DFT results

Ag2 Br1 Cl2 Li1 in P3m1, trigonal (-1.5% biaxial strain in the (0001) plane) was studied in DFT-PBEsol, where its strain perpendicular to the (0001) plane equals 1.981 %.

Ni3 Pd1 Si4 in Pm, monoclinic (-3% biaxial strain in the (001) plane) was studied in PET-OMat-S (machine-learned potential), where its atomic volume equals 12.5 Å3/atom.

C5 Si4 Sn1 in P3m1, trigonal was studied in GFN1-xTB (tight binding) (remark: without LO-TO splitting), where its highest phonon wavenumber at q = 0 (without LO–TO splitting) equals 876 1/cm.

Hf2MoTi2N5 in Imm2 (on the lattice of Hf2ZrTi2N5) was studied in DFT-PBE, where its DOS near E$_{F}$ (about ±0.2 eV) equals 0.556 states/eV per atom.

C1 Nb1 in P6$_{3}$/mmc, hexagonal was studied in DFT-PBEsol, where its lowest q = 0 optical phonon frequency ν$_{opt}$ (minus sign if imaginary) equals 70.74 1/cm.

Within PET-MAD-S 1.6 (machine-learned potential), Sc3GaN4 in Pmmm (on the lattice of Sc3InN4) is found to have a G$_{VRH}$ of 112.1 GPa, a VRH-averaged elastic modulus E of 270.4 GPa, a Poisson's ratio (Voigt–Reuss–Hill average) of 0.206, a polycrystalline longitudinal sound velocity of 8.071 km/s, a transverse acoustic velocity v$_{T}$ in polycrystalline form of 4.910 km/s and an elastic Debye temperature θ$_{D}$ of 712.6 K.

N2 Ti1 W1 in P3m1, trigonal was studied in DFT-PBEsol, where its DOS near E$_{F}$ (about ±0.2 eV) equals 0.236 states/eV per atom and its mean Fermi speed equals 2.581 10⁵ m/s.

Within DFT-r2SCAN, C3 Mo2 W1 in P$\bar{6}$m2, hexagonal (-2% uniaxial strain along [1-100]) is found to have an a-axis length of 2.876 Å, a lattice parameter c of 8.506 Å, a calculated density of 11.08 g/cc, an average nearest-neighbor distance of 2.181 Å, a minimum first-shell coordination distance d$_{min}$ of C of 2.180 Å and a longest C–neighbour distance in the first coordination sphere of 2.199 Å.

Mo2 N3 V1 in P$\bar{6}$m2, hexagonal was studied in DFT-PBE (remark: doubtful: it includes the strain energy of another functional's geometry), where its ΔE$_{f}$ equals -0.62 eV per atom.

Within DFT-PBE, Hf3 O8 Sn1 in P$\bar{4}$m2, tetragonal (remark: doubtful: it includes the strain energy of another functional's geometry) is found to have a ΔE$_{f}$ of -3.00 eV per atom.

Hg3 Pb1 Se1 Te3 in P4/mmm, tetragonal (at 6 GPa) was studied in optB86b-vdW, where its DOS near E$_{F}$ (about ±0.2 eV) equals 0.393 states/eV per atom.

Within HSE06@PBE, Ag1 K5 Te3 in P$\bar{6}$2m, hexagonal is found to have a computed direct band gap of 1.894 eV.